| formula | case | theory | WBI(Cr–O_carboxyl) | Cr-N(amine) bond order (Wiberg) | Wiberg bond order between Cr and coordinated water |
|---|---|---|---|---|---|
| [Cr(C$_{2}$H$_{4}$NO$_{2}$)$_{2}$(H$_{2}$O)$_{2}$]+ in aqueous media | octahedral, quartet, ligand bound by 2 amine N and 2 carboxyl O; ligand, in any protonation state: glycinate | ωB97M-V/SMD//B3LYP-D4 with no outer waters | 0.47 | 0.37 | 0.29 |